Computed values

- 2H-CuGaO2 (P63/mmc): MACE-MPA-0 (machine-learned potential) E_f -1.5 eV atom⁻¹
- Ta3SnS8 (Imm2): r²SCAN+rVV10 (remark: doubtful: it includes the strain energy of another functional's geometry) E_f -0.9 eV atom⁻¹
- P1 Se3 Sn1 (P21/c, no. 14): DFT-PBE E_f -0.3 eV atom⁻¹
- Ge1 Hf1 O4 (P-6m2, no. 187): DFT-PBE (remark: doubtful: it includes the strain energy of another functional's geometry) E_f -2.4 eV atom⁻¹
- Hf4 Si6 Ta5 Ti1 (P3, no. 143): DFT-PBE (remark: doubtful: it includes the strain energy of another functional's geometry) E_f -0.6 eV atom⁻¹
- Al1 B4 In1 Mn4 (Cmmm, no. 65): PET-OMat-S (machine-learned potential) (remark: doubtful: it relaxed to a cell whose proportions differ from the given one's by over 8%) E_f -0.3 eV atom⁻¹
- EuGe2-type calcium disilicide (P-3m1, no. 164): DFT-PBE E_f -0.4 eV atom⁻¹ [observed: CaSi2 (R-3m): formation enthalpy = -151.04 kJ/mol, or -0.52181 eV/atom]
- Al4 C5 Hf1 Zr1 (R3m, no. 160): rSCAN (remark: doubtful: it includes the strain energy of another functional's geometry) E_f -0.6 eV atom⁻¹
- Au3 O2 Rb1 (P-3m1, no. 164): DFT-PBE E_f -0.4 eV atom⁻¹
- 4H-SiC (P63mc), started as P63mc (form 1): DFT-PBEsol E_f -0.3 eV atom⁻¹ [observed: formation enthalpy = -66.6 kJ/mol (4H)]
- KLaZr2O6 (Amm2): DFT (r2SCAN) E_f -3.5 eV atom⁻¹
- C5 Ge1 Pb6 (P3m1, no. 156): DFT (LDA) E_f 1.3 eV atom⁻¹